Computed values

Calculations on neutral interstitial He (He_i) in Cl6NbRb2 [Fm-3m, no. 225] (calculated in a cell of 36 atoms) with vdW-DF3-opt1 yield a density of states within about 0.4 eV of the Fermi level of 0.733 states/eV per atom. Calculations on neutral antisite Al on the Ge sublattice (AlGe) in Al3CaGe [P1, no. 1] (calculated in a cell of 25 atoms) with DFT-PBEsol yield a density of states within about 0.4 eV of the Fermi level of 0.414 states/eV per atom.